Simulation summary

LAK on r²SCAN geometries run on InGaZnO4 in a low-density amorphous state at 4.75 g/cm³, O atom (bonded to 2 In and 1 Zn at 1.89 to 2.11 Å), sample 8, generated by quenching, no defect introduced (remark: such values missed their lab check; a learned potential made the glass) finished: electric quadrupole coupling constant C_Q of the O-17 nucleus = 3.84 MHz